According to binary-encounter-Bethe (BEB) theory on Hartree-Fock orbitals with an ωB97M-V threshold, gaseous LaH(OEt)2 (name: diethoxohydridolanthanum) (remark: not checked against measurements) has a total electron-impact ionization cross section at 70 eV of 19.8 Å², a total electron-impact ionization cross section at 100 eV of 19.4 Å², a total electron-impact ionization cross section at 200 eV of 15.5 Å², a total electron-impact ionization cross section at 500 eV of 9.19 Å² and a total electron-impact ionization cross section at 1000 eV of 5.59 Å².
At the TASK level, carbon in place of oxygen plus added hydrogen close to where amorphous Al2O3 meets the (001) surface of bixbyite-phase In2O3 (in bixbyite In2O3, 2.5 Å from interface 1) (remark: one site in one model; shallow levels aren't counted; the passivant doesn't stay bonded at the defect; includes a wider rearrangement of the stack; its depth differs with its charge) shows a stable charge with the Fermi level at the VBM of bixbyite In2O3 of 7 e and a stable charge with the Fermi level at the CBM of bixbyite In2O3 of -1 e.
According to HSE06 on r²SCAN geometries, a Ga atom (bonded to 4 O at 1.81 to 1.85 Å) in a-InGaO (In:Ga = 1:5) (pristine, quenched model 8) (remark: such values missed their lab check; a learned potential made the glass; the sign means little, as η is near 1) has a quadrupole coupling C_Q of ⁷¹Ga of 6.4 MHz.
According to r2SCAN meta-GGA, a suspended (100)-oriented film, 5.08 nm in thickness, of TiN [Fm-3m] (24-atomic-layer film with current flowing along [001] at 300 K) (remark: not checked against measurements) has a ballistic conductance per width of 72.6 G₀/nm, a ballistic conductance per cross-sectional area of 1.11 ×10¹⁵ S/m², a ratio to the bulk's ballistic conductance per area of 0.983 and a ratio to the bulk's conductivity (at the same constant relaxation time) of 0.927.
According to ωB97M-V/SMD//B3LYP-D4 with 12 explicit outer waters and a learned potential's vibrations, the aqueous conversion of [Ge(H2PO4)2(OH)3(H2O)]⁻ (octahedral, singlet, ligand bound by 2 phosphoryl O, protonated at phosphoryl O ×4) to [Ge(HPO4)(H2PO4)(OH)2]⁻ (tetrahedral, singlet, ligand bound by 2 phosphoryl O, protonated at phosphoryl O ×3) (balanced by liquid water; ligand, in any protonation state: phosphate) (remark: not checked against measurements; unsure by about 10 kJ/mol) has a standard Gibbs energy change at 25 °C of 34.0 kJ/mol.
According to r2SCAN meta-GGA, GaP (F-43m) with S on 3.12% of the P sites (7.7×10²⁰ cm⁻³) (periodic array of neutral dopants, at the undoped r2SCAN lattice, no spin-orbit coupling) (remark: not checked against measurements; the sampled k-points may miss some valleys) has a Fermi level above the conduction band edge (undoped host with as many electrons in jellium) of 0.216 eV.
According to HSE06 on r²SCAN geometries, an O atom (bonded to 2 In and 1 Ga; 3.21 Å from the defect) at an O vacancy (charge 0; the missing O was bonded to 3 In and 1 Ga; nearest metals Ga at 1.7 Å, In at 1.9 Å, In at 2.4 Å, In at 2.9 Å and In at 3.5 Å) in amorphous 10:1:1 indium-gallium-zinc oxide (remark: such values missed their lab check; a learned potential made the glass) has a quadrupole coupling C_Q of ¹⁷O of 5.19 MHz.
According to HSE06 on r²SCAN geometries, an O atom (bonded to 4 Zn; 2.49 Å from the defect) at an O vacancy (charge +2; the missing O was bonded to 1 In and 3 Zn; nearest metals Zn at 2.2 Å, In at 2.3 Å, Zn at 2.3 Å, Zn at 2.5 Å and Zn at 3.3 Å) in a-InZnO (In:Zn = 1:5) (remark: such values missed their lab check; a learned potential made the glass) has a quadrupole coupling C_Q of ¹⁷O of 1.47 MHz.
At the PBE0-D3(BJ)/SMD//B3LYP-D4 with 12 explicit outer waters level, the reaction [Au(C2O4)(H2O)2]⁺(aq) ⇌ [Au(C2O4)(OH)(H2O)](aq) + H⁺(aq) (ligand, in any protonation state: oxalate) (remark: the same calculation in ωB97M-V/SMD missed its lab check; the method's mean absolute error on like measurements is 2.2 log units) shows a pKa at 25 °C of -1.7.
According to PBEsol on HSE06 geometries, the P–B complex (P_N–B_Ga) in α-GaN (charge +1, spin 1/2, about Cs symmetry, nucleus: N with 1 B at 1.58 Å and 3 Ga at 2.00 to 2.09 Å, 2.87 Å from the atom with the most spin) (remark: this charge is never the stable one) has an isotropic ¹⁴N hyperfine coupling a of 6.43 MHz, an axial ¹⁴N hyperfine coupling b (A∥ = a + 2b) of 4.11 MHz, a quadrupole coupling eQVzz/h of ¹⁴N of -0.88 MHz and a net spin on the atom (in its Voronoi cell) of 0.080 electrons.
According to r²SCAN+rVV10, a free-standing (001) film of 6 cation layers cut from polar orthorhombic (Pca21) HfO2 (polar axis c, with 1 HF taken up on each face per 26 Å² cell, faces named by its polarization as cut) (remark: not checked against measurements; the film left that phase as it relaxed, and what it became depends on the search) has an excess energy per surface area (mean of both faces, relative to the crystal and free HF at 0 K) of 0.294 J/m² and an energy relative to the bulk monoclinic (P21/c) phase and free HF at 0 K of 125.0 meV per cation.
According to PBEsol on HSE06 geometries, the S–B complex (S_O–B_Si) in low quartz (SiO2) (charge +2, spin 1/2, about C1 symmetry, nucleus: S with 1 O at 1.58 Å and 1 Si at 2.36 Å, part of the defect and with the most spin) has a net spin on the atom (in its Voronoi cell) of 0.666 electrons.